Computed values

CaO2 (C2/c) | DFT (PBEsol) (remark: without LO-TO splitting) | highest-frequency Γ mode without LO–TO splitting 888 1/cm